Simulation summary

According to DFT (PBEsol), AgYF4 (P4/mmm) has a second-order elastic constant C33 of 123.7 GPa, a second-order elastic constant C44 of 16.72 GPa, a median ħω of optical transitions of 11.10 eV, a Poisson's ratio (Voigt–Reuss–Hill average) of 0.349, a longitudinal wave velocity of the polycrystalline aggregate of 4.845 km/s and an isotropic aggregate V_S of 2.331 km/s.

At the hybrid DFT (HSE06) level, Sr3GeO4 (Amm2) shows a formation energy from the elements of -2.4 eV/atom.

According to hybrid DFT (HSE06), NbIrCo2 (P4/mmm) (-0.8% biaxial strain in the (110) plane) has a minimum optical phonon frequency ω_min at the Γ point (imaginary modes negative) of 161.8 1/cm.

According to hybrid DFT (HSE06), Zn2MgSe2Te (P3m1) has a theoretical band gap of 1.4 eV.

According to DFT (r2SCAN), Fe2GaV (P4/mmm) has a density of states within about 0.2 eV of the Fermi energy of 0.146 states/eV per atom.

According to LDA+U, CoBaSiO6 (P312) (at the lattice parameters of BaIrSiO6) has a largest local magnetic moment (spin contribution) of 1.765 μ_B.

At the DFT (r2SCAN) level, AuPtY2 (P4/mmm) (remark: doubtful) shows a density of states within about 0.2 eV of the Fermi energy of 0.657 states/eV per atom and a ⟨v_F⟩ of 5.818 10⁵ m/s.

At the DFT (PBEsol) level, CrV3 (P4/mmm) shows a density of states within about 0.2 eV of the Fermi energy of 1.410 states/eV per atom and a ⟨v_F⟩ of 3.787 10⁵ m/s.

According to r2SCAN+D3(BJ), N (C2/c) (at 6 gigapascals) has an average volume per atom of 13 Å3/atom.

According to hybrid DFT (HSE06), Ti2RuMoN2 (Imm2) has an average volume per atom of 11 Å3/atom.

According to DFT (r2SCAN), Ga2In2Y (I4/mmm) (remark: without LO-TO splitting) has a highest Γ-point phonon frequency of 190 1/cm.

According to MS-B86bl, AlAgNiCo (Pmm2) has a formation energy from the elements of 0.0 eV/atom.